First-principles data

bare (111)-oriented copper surface, O atom (in Cl2MoO; bonded to Mo) of the adsorbed product of the step MoO2Cl2 → MoOCl2* + O*, adsorbate coverage of 1.14 per nm²; r²SCAN+rVV10 (remark: not fully relaxed in its magnetic state; the product may have lower forms); bond length O-Mo 1.66 Å; height above the adsorbate-free surface's top heavy atom 2.9 Å
hydroxylated wurtzite ZnO(10-10) with 3.0 terminal OH, 3.0 bridging OH and 3.0 H2O per nm², surface O atom (bonded to Mo of the adsorbate; accepting an H bond from O; 2.0 Å above the adsorbate-free surface's top heavy atom) beside reacted MoF6 (turned into F6MoO (with O from the slab, on Zn)), adsorbate coverage of 0.75 per nm²; r²SCAN+rVV10 (remark: other products may be lower); bond length O-Mo (to the adsorbate) 1.68 Å; hydrogen-bond length from H to its acceptor (accepted from O) 1.86 Å